According to r²SCAN+rVV10, an O atom (bonded to C, and to Zn of the surface; accepting an H bond from O) of intact adsorbed HCOOH on ZnO(0001) (wurtzite, hydroxylated, 5.6 bridging OH/nm²) (adsorbed at an areal density of 0.92/nm²) (remark: the slab has an unscreened polarization field; at best metastable, as a reacted form is lower; a bond of the surface opens) has a d_O-C of 1.29 Å, an O–Zn(surf) bond length of 1.98 Å, a r(H···A) as hydrogen-bond acceptor from O–H of 2.06 Å and a perpendicular height above the outermost heavy atom of the adsorbate-free substrate of 0.6 Å. At the r²SCAN+rVV10 level, an O atom (in C4FeO4; bonded to C; one of 2 alike) of the adsorbed product of the step Fe(CO)5 → Fe(CO)4* + CO on hydroxylated monoclinic HfO2(-111), with 2.3 terminal OH and 2.3 bridging OH per nm² (coverage 0.76 per nm²) (remark: the product may have lower forms) shows a d_O-C of 1.14 Å and a perpendicular height above the outermost heavy atom of the adsorbate-free substrate of 3.5 Å. At the r²SCAN+rVV10 level, an O atom (in C4H10GaO; bonded to C and Ga, and to Ga of the surface; accepting an H bond from O) of the adsorbed product of the step O-GaEt2* + N2O → O-GaEt(OEt)* + N2 (earlier: GaEt3 binds at O-H and loses Et as C2H6) on hydroxyl-covered β-Ga<sub>2</sub>O<sub>3</sub>(010) slab with 5.8 terminal and 5.8 bridging OH per nm² of surface (adsorbed at an areal density of 0.73/nm²) (remark: the product may have lower forms) shows a d_O-C of 1.45 Å, a d_O-Ga of 1.90 Å, an O–Ga(surf) bond length of 2.14 Å, a r(H···A) as hydrogen-bond acceptor from O–H of 1.85 Å and a perpendicular height above the outermost heavy atom of the adsorbate-free substrate of -0.3 Å. According to RPBE at r²SCAN's lattice, Al on Si's site next to interstitial O in 4H-SiC (P63mc) (4H polytype, charge +1, Cs symmetry) has a d(O–C) at the defect of 1.339 Å and a d(Al–O) at the defect of 1.914 Å. At the r²SCAN+rVV10 level, an O atom (in C5H14OSbSiTe; bonded to C and Sb; accepting an H bond from O) of the adsorbed product of the step O-Sb(OEt)2* + Te(SiMe3)2 → O-Sb(OEt)(Te(SiMe3))* + SiMe3(OEt) (earlier: Sb(OEt)3 binds at O-H and loses OEt as EtOH) on α-cristobalite SiO<sub>2</sub>(101) surface with 4.9 single silanol groups per nm² (adsorbed at an areal density of 0.61/nm²) (remark: the product may have lower forms) shows a d_O-C of 1.44 Å, a d_O-Sb of 1.98 Å, a r(H···A) as hydrogen-bond acceptor from O–H of 1.65 Å and a perpendicular height above the outermost heavy atom of the adsorbate-free substrate of 1.4 Å. At the r²SCAN+rVV10 level, an O atom (in CO; bonded to C; accepting an H bond from N) of reacted CO (turned into CH2NO (with NH2 from the slab, on Ga)) on GaN(10-10) with coadsorbed NH<sub>2</sub> and H, one on each first-layer Ga and N atom, respectively (adsorbed at an areal density of 1.01/nm²) (remark: other products may be lower) shows a d_O-C of 1.23 Å, a r(H···A) as hydrogen-bond acceptor from N–H of 2.08 Å and a perpendicular height above the outermost heavy atom of the adsorbate-free substrate of 0.9 Å. At the r²SCAN+rVV10 level, an O atom (in CO; bonded to C) of reacted W(CO)6 (split into C5O5W (on Pd) and CO (on Pd)) on bare Pd(111) slab (adsorbed at an areal density of 0.95/nm²) (remark: other products may be lower) shows a d_O-C of 1.17 Å and a perpendicular height above the outermost heavy atom of the adsorbate-free substrate of 2.6 Å.